{"compound": "Cd3PbS3Se", "space_group": "P4/mmm", "system": "in the Cd3HgS3Se lattice", "method": "TM", "average DOS within approximately ±0.2 eV of the Fermi level [states/eV per atom]": 0.128}